Computed values

## tetragonal Rh₂Ni₂AsP (space group No. 99)
LDA results
average DOS within approximately ±0.2 eV of the Fermi level: 0.155 states/eV per atom

## tetragonal FeIr₄Ge₃ (space group No. 123)
rev-vdW-DF2 results
average DOS within approximately ±0.2 eV of the Fermi level: 0.923 states/eV per atom
spin polarisation near the Fermi level: -33.58 %
largest local spin magnetic moment μ_spin: 2.795 μB

## SnGeSe4 (space group Cmmm)
r2SCAN results
average DOS within approximately ±0.2 eV of the Fermi level: 0.266 states/eV per atom

## TiCu3 (space group P4/mmm)
HSE06 results
average DOS within approximately ±0.2 eV of the Fermi level: 0.567 states/eV per atom
average band velocity magnitude at EF: 5.163 10⁵ m/s